Computed values

- monoclinic Ba3Ge4P6 (P2_1/m, No. 11): r²SCAN+rVV10 computed minimum direct band gap 0.71 eV
- rhombohedral LaAcN2 (R-3m, No. 166): HSE06 computed minimum direct band gap 0.68 eV, computed electronic band gap E_g with SOC included 0.48 eV, computed smallest same-k valence-to-conduction gap with SOC 0.48 eV
- monoclinic Na2SrMnV2O8 (P2_1/c, No. 14): HSE06 computed minimum direct band gap 3.42 eV
- K2IrCuH6 (P-3m1): HSE06 computed minimum direct band gap 3.15 eV, computed electronic band gap E_g with SOC included 3.08 eV, computed smallest same-k valence-to-conduction gap with SOC 3.17 eV
- tetragonal RbLiMnSe2 (I-4m2, No. 119): HSE06 computed minimum direct band gap 3.47 eV
- CsHoZnSe3 (Cmcm): HSE06 (remark: 4f levels left out) computed minimum direct band gap 3.11 eV
- C7H5ClO2Os (P21/c): r²SCAN+rVV10 computed minimum direct band gap 3.35 eV, computed electronic band gap E_g with SOC included 3.31 eV
- triclinic Bi2O2(SO3) (P1, No. 1): HSE06 computed minimum direct band gap 3.82 eV, computed electronic band gap E_g with SOC included 2.57 eV, computed smallest same-k valence-to-conduction gap with SOC 3.30 eV
- Sr2SnS3 (C2/c): HSE06 computed minimum direct band gap 2.61 eV, computed electronic band gap E_g with SOC included 2.54 eV, computed smallest same-k valence-to-conduction gap with SOC 2.58 eV
- monoclinic RbPb2NpBr8 (P2/m, No. 10): r²SCAN+rVV10 computed minimum direct band gap 1.87 eV, computed electronic band gap E_g with SOC included 1.11 eV
- trigonal YMgInCl6 (P-31c, No. 163): HSE06 computed minimum direct band gap 4.48 eV, computed electronic band gap E_g with SOC included 4.45 eV
- rhombohedral TlPaCl6 (R-3, No. 148): HSE06 computed minimum direct band gap 3.64 eV, computed electronic band gap E_g with SOC included 3.45 eV, computed smallest same-k valence-to-conduction gap with SOC 3.45 eV
- orthorhombic LiBiUS4 (Imma, No. 74): HSE06 computed minimum direct band gap 2.49 eV
- triclinic MnInF3 (P-1, No. 2): HSE06 computed minimum direct band gap 2.33 eV
- TcH2Br6 (C2/c): HSE06 computed minimum direct band gap 2.41 eV
- orthorhombic Ca3GeS4 (Pmm2, No. 25): HSE06 computed minimum direct band gap 1.63 eV, computed electronic band gap E_g with SOC included 1.60 eV
- KHgF2 (Pm): HSE06 computed minimum direct band gap 4.58 eV, computed electronic band gap E_g with SOC included 3.56 eV, computed smallest same-k valence-to-conduction gap with SOC 4.60 eV
- FrTlCuF6 (Imma): r2SCAN computed minimum direct band gap 0.74 eV, computed electronic band gap E_g with SOC included 0.74 eV
- rhombohedral NaTl2Rh3F12 (R-3m, No. 166): HSE06 computed minimum direct band gap 3.33 eV, computed electronic band gap E_g with SOC included 3.14 eV, computed smallest same-k valence-to-conduction gap with SOC 3.21 eV
- C10H8BCl2N2 (P-1): r²SCAN+rVV10 computed minimum direct band gap 0.21 eV
- monoclinic YCmCl6 (C2, No. 5): HSE06 computed minimum direct band gap 5.77 eV, computed electronic band gap E_g with SOC included 5.17 eV
- orthorhombic K2Li4AsP (Pmm2, No. 25): HSE06 computed minimum direct band gap 1.50 eV, computed electronic band gap E_g with SOC included 1.50 eV
- monoclinic PdIrBr6 (C2/m, No. 12): HSE06 computed minimum direct band gap 0.49 eV
- monoclinic CsKAuF6 (Cm, No. 8): HSE06 computed minimum direct band gap 2.62 eV, computed electronic band gap E_g with SOC included 2.57 eV